With PET-OMat-S (machine-learned potential), we obtain for neutral In(Sc) in InScYN₃ (P3m1, no. 156) (24-atom simulation cell, with respect to the elemental phases) an energy of formation of 4.4 eV.
With LDA, we obtain for neutral Oᵢ in ordered Zr₀.₂₅Ti₀.₇₅O₂ (Cm, no. 8) (48-atom simulation cell, with respect to the elemental phases) (remark: doubtful: it includes the strain energy of another functional's geometry) an energy of formation of 0.3 eV.
Calculations on a neutral Al-on-Rh antisite in B2 AlRh (Pm-3m) (32-atom cell, Rh-rich) with r2SCAN yield an energy of formation of 5.2 eV.
With r2SCAN+D3(BJ), we obtain for a neutral Cu interstitial in 1T-TiSe2 (P-3m1) (27-atom cell, from the pure elements) an energy of formation of 0.1 eV.
Calculations on neutral V(In) in ordered In₀.₅Al₀.₅As₀.₅P₀.₅ (Pmm2, no. 25) (32-atom simulation cell, with respect to the elemental phases) with PET-OMat-S (machine-learned potential) yield an energy of formation of 3.5 eV.
With TPSS, we obtain for neutral Liᵢ in octalithium plumbate (R3̄, no. 148) (30-atom simulation cell, with respect to the elemental phases) (remark: doubtful: it includes the strain energy of another functional's geometry) an energy of formation of -0.1 eV.
With PBE, we obtain for neutral Siᵢ in Ge₁₁Si₃ (P1, no. 1) (42-site supercell, μ_Si at the Si-rich limit) (remark: doubtful: it includes the strain energy of another functional's geometry) an energy of formation of 3.9 eV.
Calculations on neutral V(K) in ordered KTa₀.₅Nb₀.₅O₃ (Pm, no. 6) (30-atom simulation cell, with respect to the elemental phases) with r2SCAN (remark: doubtful: it includes the strain energy of another functional's geometry) yield an energy of formation of 4.9 eV.
With PBEsol, we obtain for neutral V(Se) (site 2 of 2) in ordered PbSe₀.₇₅Te₀.₂₅ (R3̄m, no. 166) (32-atom simulation cell, with respect to the elemental phases) an energy of formation of 2.3 eV.
With PBE, we obtain for neutral Sb(Pt) in half-Heusler PtMgSb (24-atom simulation cell, with respect to the elemental phases) an energy of formation of 2.4 eV.
With PET-MAD-S 1.6 (machine-learned potential), we obtain for neutral V(Si) in tantalum disilicide (P3₂12, no. 153) (27-site supercell, μ_Si at the Si-rich limit) an energy of formation of 1.7 eV.
With LDA, we obtain for neutral Cuᵢ in ordered Sn₀.₅Ge₀.₅O (P4/nmm, no. 129) (32-atom simulation cell, with respect to the elemental phases) an energy of formation of 2.4 eV.
Calculations on neutral V(Br) in hafnium nitride bromide (Pmmn, no. 59) (24-atom simulation cell, with respect to the elemental phases) with optB88-vdW (remark: doubtful: it includes the strain energy of another functional's geometry) yield an energy of formation of 4.4 eV.
Calculations on neutral Inᵢ in ordered In₀.₂₅Ga₀.₇₅Sb (P4̄m2, no. 115) (32-atom simulation cell, with respect to the elemental phases) with MACE-MPA-0 (machine-learned potential) yield an energy of formation of 1.3 eV.
Calculations on neutral V(Ge) (next to 1 Ge and 3 Si) in ordered Si₀.₅Ge₀.₅ (P1, no. 1) (36-site supercell, μ_Ge at the Ge-rich limit) with PET-OMat-S (machine-learned potential) yield an energy of formation of 3.3 eV.
Calculations on neutral Vac(C) (next to 4 Ta and 2 V) in TaVC₂ (P4/mmm, no. 123) (32-atom simulation cell, with respect to the elemental phases) with PBEsol yield an energy of formation of 0.5 eV.
Calculations on neutral Hᵢ in PdTa₂S₆ (C2/m, no. 12) (27-atom simulation cell, with respect to the elemental phases) with PBE (remark: doubtful: it includes the strain energy of another functional's geometry) yield an energy of formation of 0.2 eV.
Calculations on neutral V(W) in tungsten(VI) oxide (Cmcm, no. 63) (32-site supercell, μ_W at the W-rich limit) with SCAN (remark: doubtful: it includes the strain energy of another functional's geometry) yield an energy of formation of 14.0 eV.
With MS2, we obtain for neutral Oᵢ in ordered Ge₀.₇₅Si₀.₂₅O₂ (C2, no. 5) (24-atom simulation cell, with respect to the elemental phases) (remark: doubtful: it includes the strain energy of another functional's geometry) an energy of formation of 1.7 eV.
With rSCAN, we obtain for neutral Hᵢ in Ti₃NbO₈ (Cmmm, no. 65) (24-atom simulation cell, with respect to the elemental phases) (remark: doubtful: it includes the strain energy of another functional's geometry) an energy of formation of 0.7 eV.
With rSCAN, we obtain for neutral V(N) in yttrium mononitride (F4̄3m, no. 216) (32-site supercell, μ_Y at the Y-rich limit) (remark: doubtful: it includes the strain energy of another functional's geometry) an energy of formation of 0.9 eV.
With PBEsol, we obtain for a neutral Cd vacancy in Cd2ZnS3 (Imm2) (30-atom cell, from the pure elements) (remark: doubtful: it includes the strain energy of another functional's geometry) an energy of formation of 4.0 eV.
Calculations on neutral Mo(Zr) in C15 Mo₂Zr (Fd3̄m, no. 227) (24-site supercell, μ_Zr at the Zr-rich limit) with LAK (remark: doubtful: it includes the strain energy of another functional's geometry) yield an energy of formation of 1.5 eV.
Calculations on neutral Hf(Ti) (site 2 of 2) in ordered Hf₀.₂₅Ti₀.₇₅O₂ (P4̄m2, no. 115) (48-atom simulation cell, with respect to the elemental phases) with PET-OMat-S (machine-learned potential) yield an energy of formation of -1.4 eV.
Calculations on a neutral Zr vacancy in ZrTaC2 (R-3m) (28-atom cell, from the pure elements) with r2SCAN yield an energy of formation of 6.1 eV.
Calculations on neutral V(Bi) in a sheet of BiSbSe₃ (20-atom simulation cell, with respect to the elemental phases) with MACE-MPA-0+D3(BJ) (machine-learned potential) yield an energy of formation of 2.1 eV.
Calculations on neutral V(Ta) in Ni₂Ta₃Si (Fd3̄m, no. 227) (24-atom simulation cell, with respect to the elemental phases) with PBEsol yield an energy of formation of 2.7 eV.
With r2SCAN, we obtain for neutral In(Sc) in InScO₃ (R3̄, no. 148) (40-atom simulation cell, with respect to the elemental phases) an energy of formation of 5.1 eV.
With PBEsol, we obtain for neutral Sc(Al) in ordered Sc₀.₅Al₀.₅N (P4/mmm, no. 123) (32-atom simulation cell, with respect to the elemental phases) an energy of formation of -2.1 eV.
With LDA, we obtain for a neutral O vacancy (site 1 of 4) in GeSiO4 (Pc) (24-atom cell, from the pure elements) an energy of formation of 4.2 eV.
With r2SCAN, we obtain for neutral V(Si) (site 7 of 8) in ordered Hf₀.₁₂₅Ti₀.₈₇₅Si (Pm, no. 6) (32-atom simulation cell, with respect to the elemental phases) an energy of formation of 2.7 eV.
Calculations on a neutral Ga-on-Sb antisite (next to 3 Ga and 1 In) in InGa2PSb2 (P3m1) (24-atom cell, from the pure elements) with PET-MAD-S 1.6 (machine-learned potential) yield an energy of formation of 1.1 eV.